DFT results

Ag1 Ca1 I1 Se1 in R-3m | r2SCAN+rVV10 | electric field gradient V_zz at Se 3.76 ×10²¹ V/m² | electric field gradient asymmetry η at the selenium nucleus 0.00 | electric field gradient V_zz at I 1.73 ×10²¹ V/m² | electric field gradient asymmetry η at the iodine nucleus 0.00 | absolute value of the nuclear quadrupole coupling constant of iodine 28.8 MHz | position of the highest-frequency peak in the iodine NQR spectrum 8.64 MHz
Al1 Au4 Ga2 Y1 in R-3m | DFT-r2SCAN | electric field gradient V_zz at Al 0.80 ×10²¹ V/m² | electric field gradient asymmetry η at the aluminum nucleus 0.00 | absolute value of the nuclear quadrupole coupling constant of aluminum 2.82 MHz | position of the highest-frequency peak in the aluminum NQR spectrum 0.846 MHz